According to TPSSh, Ga4SbAs3 (Amm2) (remark: doubtful: it includes the strain energy of another functional's geometry) has an alloy formation enthalpy from the P42/mnm parent compounds GaAs and GaSb of 24.82 meV/atom.
At the PBEsol+D3(BJ) level, Ga2SbAs (Cmmm) (remark: doubtful: it includes the strain energy of another functional's geometry) shows an alloy formation enthalpy from the P42/mnm parent compounds GaAs and GaSb of 15.00 meV/atom.